First-principles data

crystal; system; functional; remark; result
substitutional aluminum (Al_In) with additional hydrogen near the a-HfO2/a-In3GaZn2O8 heterointerface; in the amorphous In3GaZn2O8, 3.3 Å away from interface 1; r2SCAN meta-GGA; "one site in one model; one charge is only metastable; the glass itself may hold the carrier; includes a wider rearrangement of the stack; its depth differs with its charge; the same calculation in HSE06 missed its lab check"; (+3/+1) charge transition level above the VBM of amorphous In3GaZn2O8 -0.34 eV
O vacancy decorated with 2 H atoms near the amorphous Al2O3/amorphous In3GaZn2O8 interface; in the amorphous Al2O3, 0.4 Å away from interface 2; HSE06 hybrid DFT; "one site in one model; the passivant doesn't stay bonded at the defect; the defect moves or rebonds away from this site; includes a wider rearrangement of the stack; its depth differs with its charge; this method missed its lab check"; (+4/+2) charge transition level above the VBM of amorphous In3GaZn2O8 2.03 eV